r2SCAN+rVV10 predicts that Zn2RbSb2 (space group No. 139) has a calculated energy band gap of 0.00 eV.